r2SCAN predicts that RbScCr2O8 [Pnma] has a formation energy of -2.37 eV per atom.
r2SCAN gives CdHfO3 [R3c] a formation energy of -2.77 eV per atom.
r2SCAN+rVV10 gives As4S29 [P1] a formation energy of -0.03 eV per atom.
r2SCAN+rVV10 predicts that TeTh [I4_1md] has a formation energy of -1.21 eV per atom.